Calculations on orthorhombic intermetallic Zr<sub>2</sub>ZnIn<sub>3</sub> (Cmmm, #65) with r2SCAN yield a λ<sub>ep</sub>⟨(ħω)²⟩ of 83.7 meV² and a logarithmic average phonon frequency ω<sub>log</sub> in r2SCAN, including any spin-orbit correction of 15.1 meV.

With Eliashberg theory (on r2SCAN's linear response, with PBEsol's spin-orbit correction), we obtain for cubic intermetallic MgPt<sub>7</sub> (Fm-3m, #225) a λ<sub>ep</sub>⟨(ħω)²⟩ of 80 meV² and a logarithmic average phonon frequency ω<sub>log</sub> in r2SCAN, including any spin-orbit correction of 11.5 meV.

With Eliashberg theory (on r2SCAN's linear response, with PBEsol's spin-orbit correction), we obtain for cubic tantalum iridium boride (Ta<sub>2</sub>Ir<sub>6</sub>B) (Fm-3m, #225) a λ<sub>ep</sub>⟨(ħω)²⟩ of 118 meV² and a logarithmic average phonon frequency ω<sub>log</sub> in r2SCAN, including any spin-orbit correction of 13.3 meV.

With Eliashberg theory (on r2SCAN's linear response, with PBEsol's spin-orbit correction), we obtain for rhombohedral platinum telluride (Pt<sub>3</sub>Te<sub>8</sub>) (R-3, #148) a λ<sub>ep</sub>⟨(ħω)²⟩ of 55.4 meV² and a logarithmic average phonon frequency ω<sub>log</sub> in r2SCAN, including any spin-orbit correction of 8.9 meV.